Computed values

PBEsol ΔSCF on HSE06 geometries gives an O atom (bonded to 2 Si at 1.63 to 1.66 Å with an angle of 164°; 3.5 Å from the defect's centre; 1.0 Å into the amorphous SiO2 from the interface at the Si face (0001) of 4H-SiC) at an O vacancy with added F (charge 0; spin moment 1 μB; 1.0 Å into the amorphous SiO2 from the interface at the Si face (0001) of 4H-SiC) in a stack of SiO2 on the polar faces of 4H-SiC (remark: atoms' shifts narrowly missed their lab check; one small model of the interface) a ΔE$_{init}$(O 1s) relative to the mean binding energy inside defect-free a-SiO$_2$ of 0.26 eV and a final-state shift ΔE$_{FS}$(O 1s) vs. the mean line inside a-SiO$_2$ without the defect of -0.76 eV.